DFT results

[r2SCAN+rVV10] polar orthorhombic (Pca21) HfO2 with Co on 6.25% of the cation sites and compensating vacancies on 3.12% of the O sites, stress-free, one quasi-random Hf30Co2O62 cell: average effective coordination number of Co = 5.5, mean bond length of cobalt atoms = 2.114 angstrom, average effective coordination number of Hf = 6.6, mean bond length of hafnium atoms = 2.123 angstrom, average effective coordination number of O = 3.4, mean bond length of oxygen atoms = 2.122 angstrom